We ran LDA on ordered AlSBr0.5I0.5 (Pmm2) and found that its effective mass of electrons is 0.41 m_e.